Simulation summary

Task: estimate the PW91 result for IrMn [P4/mmm, tetragonal].
Answer: calculated band gap 0.0 eV

Q: What does r2SCAN give for La3Au4 [R-3]?
A: The formation energy is -0.9 eV/atom.